Simulation summary

TiZn2 Laves phase was studied in r2SCAN, from the optical spectrum, where its plasma energy of the free electrons equals 3.55 eV.
monoclinic Ta2NbMoTe8 in Pm, #6 was studied in r2SCAN, from the optical spectrum, where its plasma energy of the free electrons equals 2.50 eV.
Within PBEsol, from the optical spectrum, monoclinic In3Te2Se2 in C2/m, #12 (wavelength: 633, thickness: 10) is found to have a plasma energy of the free electrons of 3.51 eV.
orthorhombic NbVCo in Cmcm, #63 (wavelength: 555, thickness: 200) was studied in r2SCAN, from the optical spectrum, where its plasma energy of the free electrons equals 2.04 eV.
hexagonal Li2Ni12P7 in P-6, #174 was studied in r2SCAN+rVV10, from the optical spectrum, where its plasma energy of the free electrons equals 2.76 eV.
Y4P3S in I4/mmm was studied in r2SCAN+rVV10, from the optical spectrum, where its plasma energy of the free electrons equals 3.95 eV.
Within r2SCAN+D4, from the optical spectrum, orthorhombic BiSc3Te2 in Immm, #71 is found to have a plasma energy of the free electrons of 4.19 eV.
Y4SiTe3 in Cmmm was studied in r2SCAN, from the optical spectrum, where its plasma energy of the free electrons equals 3.39 eV.
T2-phase Ta5GeB2 was studied in r2SCAN, from the optical spectrum, where its plasma energy of the free electrons equals 3.56 eV.
Ir3Ge7-type Mo3Sb7 was studied in r2SCAN, from the optical spectrum, where its plasma energy of the free electrons equals 2.32 eV.
orthorhombic Sc3Sn7 in Cmmm, #65 was studied in r2SCAN, from the optical spectrum, where its plasma energy of the free electrons equals 3.98 eV.
Within r2SCAN, from the optical spectrum, tetragonal HgCd4 in I4/mmm, #139 is found to have a plasma energy of the free electrons of 8.09 eV.